Computed values

compound	symmetry	case	functional	remark	average DOS within approximately ±0.2 eV of the Fermi level [states/eV per atom]
V3Mo5	P4/mmm	at 4 GPa	HSE12s+SOC	doubtful: the average over energy may be far from the value at the Fermi level itself, and can even change the other way	0.469
Ca-Ru-Zn compound CaRuZn	Imma, orthorhombic	-	N12	-	0.617